Calculated properties

[r2SCAN+rVV10] tetragonal (P42/nmc) Hf0.5Zr0.5O2 with Si on 6.25% of the cation sites, clamped to the polar phase's (001) plane at +1% biaxial strain, in its own lowest orientation, one quasi-random Hf15Zr15Si2O64 cell (remark: the tetragonal cell is distorted, and is tetragonal only on average): effective coordination number around O = 2.9, average bond distance of O to its bonded neighbors = 2.070 Å
[ωB97M(2)//PBE0-D3(BJ)] gas-phase reaction Rh(iPr-amd)(C2H4)2 + NH3 → Rh(NH2)(C2H4)2 + HiPr-amd, iPr-amd: N,N'-diisopropylacetamidinato (remark: not checked against measurements; the saddle lies below the separated products; the barrier from the reactants' complex may be much higher): enthalpy of activation, ΔH‡, at T = 298 K for a single step, with separated reactants as the zero of enthalpy = 9.7 kJ/mol
[r2SCAN + SOC + Boltzmann transport with a constant mean free path] L12 Pt3Ag in Pm-3m, r2SCAN structure (remark: the same calculation in r2SCAN missed its lab check): apparent carrier concentration from the magnitude of the mean Hall coefficient at 295 K = 17.1 ×10²² cm⁻³, Hall mobility per nm of mean free path at 295 K = 0.482 cm²/Vs
[LDA] rock salt-type GaN:Nd (4.17% of cations), cell and ions relaxed to zero stress, single Ga₄₆Nd₂N₄₈ SQS cell (remark: not checked against measurements): unit-cell parameter a = 4.237 Å
[r2SCAN+rVV10] unsupported (110) nanosheet comprising 8 cationic layers of m-Hf₀.₅Zr₀.₅O₂ (P21/c), Hf and Zr on alternate atomic planes, top and bottom surfaces each with 2 × (2 F in place of one O) per 38 Å² cell (remark: not checked against measurements): mean bond length of F bound to 1 cation (at the face with the lower vacuum level) = 1.89 Å, mean Bader charge of F bound to 1 cation (at the face with the lower vacuum level) = -0.66 e, mean cation–F bond length for 2-coordinate F on the lower-vacuum-level side = 2.14 Å, average Bader charge of 2-fold cation-coordinated fluorine at the lower-vacuum-level surface = -0.77 e, mean cation–F bond length for 3-coordinate F on the lower-vacuum-level side = 2.24 Å, average Bader charge of 3-fold cation-coordinated fluorine at the lower-vacuum-level surface = -0.77 e
[rev-vdW-DF2 on r2SCAN+rVV10 geometries] amorphous SiOC (9 at.% C, no H, modeled as Si₄₂C₁₀O₆₄), one CO2 molecule, energetically preferred site in one glass model, centered 2.86 Å from the nearest atom of the unperturbed network, closest approach C–O at 2.86 Å (remark: not checked against measurements; the glass is a bond-switching model; for the intact gas, which may also react with the glass): insertion energy (from the gas phase, negative when bound) = -0.42 eV
[rev-vdW-DF2] CH₃N(ads) on Ni(111) (remark: this method missed its lab check): ΔE_form with CH₄, NH₃ and H₂ gases as the energy reference = 0.43 eV
[HSE] zinc-blende InP, Ti_In defect (remark: this method missed its lab check on levels): no-phonon line energy for electron trapping by the defect in charge state +1 = 0.85 eV, lattice reorganization energy λ (e⁻ capture, initial q = +1) = 0.19 eV, average phonon energy for electron capture in charge state +1 = 35 meV, lower bound on the electron–phonon coupling strength (Huang–Rhys S) for electron capture at defect charge +1 = 5.4, classical nonradiative multiphonon (NMP) barrier for electron capture in charge state +1 = 0.58 eV, emission peak energy for radiative electron capture in charge state +1 = 0.66 eV